1. Ni2GeSi (space group Pmm2): SevenNet-l3i5 (machine-learned potential) ΔEf -0.31 eV atom⁻¹
2. Ga4As3P (space group P-43m, no. 215): PBE+D3(BJ) ΔEf -0.32 eV atom⁻¹
3. Ta2TiC3 (space group Immm, no. 71): LDA (remark: doubtful: it includes the strain energy of another functional's geometry) ΔEf -0.81 eV atom⁻¹
4. W2MoSi6 (space group C2/m, no. 12): rev-vdW-DF2 (remark: doubtful: it includes the strain energy of another functional's geometry) ΔEf -0.31 eV atom⁻¹
5. Cs2AgBiI4Br2 (space group I4/mmm, no. 139): GGA-PBE (remark: doubtful: it includes the strain energy of another functional's geometry) ΔEf -1.06 eV atom⁻¹
6. BN (space group P-6m2): rev-vdW-DF2 ΔEf -1.37 eV atom⁻¹; vs expt.: BN (phase not stated): formation enthalpy -254.4 kJ/mol (298 K)
7. NiCu6 (space group C2/m): GGA-PBEsol ΔEf 0.00 eV atom⁻¹
8. CoNiGeSi (space group P21, no. 4): PW91 (remark: doubtful: it includes the strain energy of another functional's geometry) ΔEf -0.30 eV atom⁻¹
9. Mo2Se3Te (space group Pmc21), sheet, 1 layer: GGA-PBE (remark: doubtful: it includes the strain energy of another functional's geometry) ΔEf -0.57 eV atom⁻¹
10. TaNbCl8 (space group C2, no. 5): PBE+D3(BJ) ΔEf -1.43 eV atom⁻¹
11. L12 Fe3Ga: GGA-PBE ΔEf -0.13 eV atom⁻¹
12. Hf3Ni2Si3 (space group Cmcm, no. 63): optB88-vdW (remark: doubtful: it includes the strain energy of another functional's geometry) ΔEf -0.81 eV atom⁻¹
13. NiAgCu2 (space group P21/m, no. 11): r2SCAN+rVV10 (remark: doubtful: it includes the strain energy of another functional's geometry) ΔEf 0.18 eV atom⁻¹
14. La2ScInO6 (space group P21/c, no. 14): MACE-MPA-0+D3(BJ) (machine-learned potential) ΔEf -3.28 eV atom⁻¹
15. Al2In2AsSb3 (space group Cmm2): GGA-PBEsol ΔEf -0.12 eV atom⁻¹
16. Mg4SiGe (space group R-3m, no. 166): GGA-PBEsol ΔEf -0.22 eV atom⁻¹
17. InGa3Se4 (space group Cm, no. 8), 2D sheet, layer number N = 1: r2SCAN+D3(BJ) ΔEf -0.61 eV atom⁻¹
18. Ge2SiN4 (space group R3m, no. 160): GGA-PBE ΔEf -0.19 eV atom⁻¹
19. Co3Ag3Cu3In2Pd (space group P3m1, no. 156): GGA-PBE (remark: doubtful: it includes the strain energy of another functional's geometry) ΔEf 0.19 eV atom⁻¹
20. Pb3Sn2GeP6 (space group P31m, no. 157): LDA ΔEf 0.10 eV atom⁻¹
21. Cd2Zn2SeTe3 (space group R3m, no. 160): r2SCAN+D3(BJ) (remark: doubtful: it includes the strain energy of another functional's geometry) ΔEf -0.55 eV atom⁻¹
22. Sn2Ge3Si3 (space group Cm): PET-OMat-S (machine-learned potential) ΔEf 0.13 eV atom⁻¹
23. FeTi2S4 (space group C2/m, no. 12): GGA-PBE ΔEf -1.16 eV atom⁻¹
24. potassium hafnium fluoride (space group C2/c, no. 15): GGA-PBE (remark: doubtful: it includes the strain energy of another functional's geometry) ΔEf -3.43 eV atom⁻¹
25. TiNiGe2 (space group Pmn21, no. 31): LDA (remark: doubtful: it includes the strain energy of another functional's geometry) ΔEf -0.31 eV atom⁻¹
26. HfTaNbC3 (space group P3m1): MACE-MPA-0 (machine-learned potential) ΔEf -0.77 eV atom⁻¹
27. strontium zirconium trioxide (space group Pnma, no. 62): GGA-PBE (remark: doubtful: it includes the strain energy of another functional's geometry) ΔEf -3.41 eV atom⁻¹; vs expt.: formation enthalpy -1767.3 kJ/mol (298 K)
28. Li8Ag4BiSb3 (space group P-43m, no. 215): GGA-PBEsol ΔEf -0.45 eV atom⁻¹
29. Al2InGaO6 (space group R3): MS2 (remark: doubtful: it includes the strain energy of another functional's geometry) ΔEf -2.39 eV atom⁻¹
30. YAgSi (space group P-62m, no. 189): LDA (remark: doubtful: it includes the strain energy of another functional's geometry) ΔEf -0.67 eV atom⁻¹
31. YSc2AlN4 (space group Pmm2, no. 25): r²SCAN ΔEf -1.78 eV atom⁻¹
32. Mg2GeSiN4 (space group Pc, no. 7): MACE-MPA-0 (machine-learned potential) ΔEf -0.95 eV atom⁻¹